[r2SCAN+rVV10] niobium oxide dichloride (NbOCl2) in C2, No. 5 (remark: without LO-TO splitting): top optical phonon = 540 cm⁻¹
[r2SCAN+D4] Ga3AsO6 in P-3 (remark: without LO-TO splitting): top optical phonon = 780 cm⁻¹
[r²SCAN] SrZnGeO4 in I-4, No. 82 (remark: without LO-TO splitting): top optical phonon = 768 cm⁻¹
[r²SCAN] NdTiO2N in P212121 (remark: without LO-TO splitting): top optical phonon = 866 cm⁻¹
[r²SCAN] CsGaF4 in P4/mmm (remark: without LO-TO splitting): top optical phonon = 573 cm⁻¹
[r²SCAN] NaBeBN2 in Fmmm, No. 69 (remark: without LO-TO splitting): top optical phonon = 1413 cm⁻¹
[r²SCAN] LiLa2SbO6 in C2/m, No. 12 (remark: without LO-TO splitting): top optical phonon = 682 cm⁻¹
[r²SCAN] CaAl2O4 in P63 (remark: without LO-TO splitting): top optical phonon = 895 cm⁻¹
[HSE] sodium azide (NaN3) in Pmmn, No. 59 (remark: without LO-TO splitting): top optical phonon = 2220 cm⁻¹
[HSE] SrPb2F6 in Immm, No. 71 (remark: without LO-TO splitting): top optical phonon = 320 cm⁻¹
[r²SCAN] lanthanum metaphosphate (LaP3O9) in P21/c, No. 14 (remark: without LO-TO splitting): top optical phonon = 1347 cm⁻¹
[r²SCAN] KVWO6 in P41 (remark: without LO-TO splitting): top optical phonon = 960 cm⁻¹
[r²SCAN] InHS2 in Pmn21, No. 31 (remark: without LO-TO splitting): top optical phonon = 2213 cm⁻¹
[HSE] cubic Li3Bi in Fm-3m (remark: without LO-TO splitting): top optical phonon = 320 cm⁻¹
[r²SCAN] Rb2Ni3S4 in Fmmm, No. 69 (remark: without LO-TO splitting): top optical phonon = 376 cm⁻¹
[r²SCAN] Mg4BeSi10O25 in Ccc2 (remark: without LO-TO splitting): top optical phonon = 1256 cm⁻¹